- monoclinic Nb5CrCN5 (Pm, monoclinic), Bi_Nb (site 5 of 5), substitution level 1/10: DFT (r2SCAN) (remark: not the ground state) density of states N(E) averaged over approximately EF ± 0.4 eV 0.335 states/eV per atom, spin polarization near EF 6.30 %, total spin moment per cell 6.118 Bohr magnetons, largest single-site spin moment (m_max) 2.801 Bohr magnetons
- CsCl2 (P-1): HISS computed largest gap near EF 3.936 eV, computed E_gap (HOMO-LUMO) 3.936 eV
- tetragonal La3YSc4Pt8 (I4/mmm, tetragonal): DFT-PBEsol density of states N(E) averaged over approximately EF ± 0.4 eV 0.739 states/eV per atom
- (110)-oriented tetragonal ordered Zr0.8Ti0.2C surface (I4/mmm, tetragonal), 9.2 Å thick film: hybrid DFT (HSE06) computed band gap 0.0 eV
- rhombohedral Ca2Pd3Si (R-3m, rhombohedral), Ga_Si, substitution level 1/4: DFT (r2SCAN) substitutional energy 0.0 eV
- (100)-oriented tetragonal CaNiCN surface (P4/nmm, tetragonal), 6.8 Å thick film: MACE-MPA-0 (machine-learned potential) surface energy 1.1 J/m^2
- orthorhombic Sr5Ge2Sb (Fmmm, orthorhombic): DFT (r2SCAN) density of states N(E) averaged over approximately EF ± 0.4 eV 0.285 states/eV per atom
- orthorhombic Ti4BN2 (Cmcm, orthorhombic), As_N, substitution level 1/12: r2SCAN+SOC density of states N(E) averaged over approximately EF ± 0.4 eV 0.455 states/eV per atom
- monoclinic ZnAl3 (C2/m, monoclinic), In_Zn, substitution level 1/9: MACE-MPA-0 (machine-learned potential) substitutional energy 0.6 eV
- tetragonal Ba2AgGa4Ge3 (P-4m2, tetragonal), neutral v_Ba, calculated in a cell of 30 atoms: DFT (r2SCAN) average nearest-neighbor outward relaxation at the defect site -0.053 Å, max. displacement of host atoms 0.129 Å
- BeZnTe2 (Pmc21), (010) surface, 21.4 Å film: hybrid DFT (HSE06) computed band gap 2.5 eV
- monoclinic CoRhZnB (P21, monoclinic): SG4 density of states N(E) averaged over approximately EF ± 0.4 eV 0.642 states/eV per atom
- Ta2MoMn (P4/mmm), (110) surface, 4.4 Å film: PBEsol+SOC vacuum work function 4.6 eV
- hexagonal TaMo2CN2 (P-6m2, hexagonal), neutral v_Ta, calculated in a cell of 24 atoms: optB86b-vdW density of states N(E) averaged over approximately EF ± 0.4 eV 0.318 states/eV per atom
- Mn2Rh3Sb (P-3m1), (11-20) surface, 8.7 Å film: DFT-PBEsol magnetization M 1.5 μB/atom
- Hf2Ti4In2C (I4/mmm), neutral Ti-on-Hf antisite, 36-atom cell, from the pure elements: PET-OMAD-S (machine-learned potential) (remark: doubtful: it relaxed to a cell whose proportions differ from the given one's by over 8%) E_f 0.0 eV
- hexagonal LaTaSi3 (P63/mmc, hexagonal): DFT (r2SCAN) average volume per atom 19 Å³/atom
- monoclinic CaTlBr3 (P21/m, monoclinic), nanosheet, 1 monolayer: r2SCAN+rVV10 ionization potential 6.7 eV
- tetragonal ZrCuGeAs (P4/nmm, tetragonal), Ag_Cu, substitution level 1/8: r2SCAN+rVV10 substitutional energy 0.7 eV
- NbMo3S6Se2 (Pm), As substituting for Se (next to 1 Mo and 2 Nb), 1 in 4: HSE06+D3(BJ) density of states N(E) averaged over approximately EF ± 0.4 eV 0.179 states/eV per atom
- AgIn4AlTe8 (P-42m), Bi substituting for Te (next to 1 Ag and 2 In), 1 in 16: DFT (LDA) (remark: doubtful) total spin moment per cell 0.270 Bohr magnetons, largest single-site spin moment (m_max) 0.044 Bohr magnetons
- rhombohedral Cs3SbTe3 (R3m, rhombohedral), Pb_Sb, substitution level 1/4: r2SCAN+rVV10 total spin moment per cell 1 Bohr magnetons, largest single-site spin moment (m_max) 0.142 Bohr magnetons
- (101)-oriented tetragonal Ca4La2As3O2 surface (I4/mmm, tetragonal), 8.9 Å thick film: DFT-PBEsol surface energy 0.8 J/m^2
- Hf2Ti3CN4 (I4mm), P substituting for N (site 2 of 4), 1 in 20: DFT (r2SCAN) lattice constant a 3.134 Å, c-axis lattice parameter 22.16 Å, mean distance between the dopant and its 6 nearest neighbours 2.384 Å, atomic volume change ΔΩ/Ω0 2.646 %
- (110)-oriented tetragonal Zr2PdAl surface (P4/mmm, tetragonal), 10.6 Å thick film: r2SCAN+D3(BJ) vacuum work function 3.9 eV
- YCu2Si2, (100)-oriented film, approx. thickness 8 Å, Au instead of the outermost Cu: OFR2 vacuum work function 4.3 eV
- monoclinic Mg2Cd4Se3Te3 (Cm, monoclinic), In_Mg (next to 3 Se and 1 Te), substitution level 1/6: DFT-PBEsol substitutional energy 1.9 eV
- Fe6PtPdNi2 (P4mm): AM05 magnetization M 1.9 μB/atom
- orthorhombic iron disilicide, Ru_Fe (site 1 of 2), substitution level 1/8: optPBE-vdW (remark: doubtful: it includes the strain energy of another functional's geometry) substitutional energy 0.0 eV
- hexagonal ScZrSnC (P-6m2, hexagonal): DFT-PBEsol lowest zone-center optical phonon frequency (negative if imaginary) 63.40 cm^-1
- orthorhombic Ba3Ga2Ge2 (Immm, orthorhombic), Zn_Ga, substitution level 1/10: hybrid DFT (HSE06) (remark: doubtful: it includes the strain energy of another functional's geometry) substitutional energy 0.4 eV
- (010)-oriented monoclinic YSeO3F surface (P21/m, monoclinic), 3.5 Å thick film: DFT-PBEsol surface energy 0.5 J/m^2